First-principles data

TiSi2 (Strukturbericht C54), (131) twin boundary, Al on Si site, substituting for Si 0.5 Å from the boundary plane, one solute atom per 0.73 nm², with a the shortest axis and c the longest by r²SCAN (remark: not checked against measurements) => E_seg vs. substitutional solute in bulk TiSi2 (E_seg < 0: segregation favored) -0.21 eV